{"compound": "monoclinic zirconium oxide", "system": "C at an interstitial site, charge -1, spin 1/2, about C1 symmetry, nucleus: Zr with 7 O at 2.05 to 2.34 Å and 1 C at 2.47 Å, 2.47 Å from the atom with the most spin", "method": "HSE", "remark": "this charge is never the stable one; the isotropic part is numerically unsure by about 3 MHz; the isotropic part lacks core polarization", "zirconium-91 principal hyperfine coupling (smallest in magnitude) [MHz]": -0.92, "A(⁹¹Zr) principal value (middle in magnitude) [MHz]": 11.4, "⁹¹Zr hyperfine interaction tensor eigenvalue of greatest magnitude [MHz]": 14.9}
{"compound": "methylated amorphous SiO2 with 2.8 × 10¹⁴ Si-CH3/cm² and 1.4 × 10¹⁴ OH/cm² (SiOCH model)", "system": "2,2,6,6-tetramethyl-3,5-heptanedione (enol) adsorbed, 1.45 nm² cell", "method": "transition-state theory on rev-vdW-DF2//r2SCAN+rVV10", "remark": "not checked against measurements; one patch of a glass that a learned potential made; the slab may have a lower form", "E_a(molecular desorption, 250 °C) in the Arrhenius rate law [eV]": 0.89, "decadic logarithm of the molecular desorption rate constant in s⁻¹ at 150 °C": 8.2, "decadic logarithm of the molecular desorption rate constant in s⁻¹ at 250 °C": 10.3, "decadic logarithm of the molecular desorption rate constant in s⁻¹ at 350 °C": 11.6, "decadic logarithm of the molecular desorption rate constant in s⁻¹ at 450 °C": 12.6}